DFT results

| Compound | System | Method | Remark | Result |
|---|---|---|---|---|
| SiO2(101) (α-cristobalite, 4.9 single silanols/nm²) | band of the bend of CH bonded to two C and Hf (the highest in wavenumber of 5 such; 2 modes per cell) at the reacting site after the step O-H* + Hf(MeCp)2Me(OMe) → O-Hf(MeCp)2(OMe)* + CH4, lateral cell size 1.6 nm² | GGA-PBEsol | not checked against measurements; the product may have lower forms; rough, from few k-points | in-plane infrared intensity Ix + Iy per cell 3.8 km/mol |
| otherwise hydrogen-covered silicon (110) face | band of the bend of GeH bonded to two Ge and two Si (2 modes per cell) at the reacting site after the step GeH3* → GeH* + H2(g) (at two bonded surface atoms (Ge-GeH3 and Ge-H)), lateral cell size 1.3 nm² | GGA-PBEsol | not checked against measurements; the product may have lower forms | integrated IR absorption intensity per cell, polarised along the surface normal 2.2 km/mol |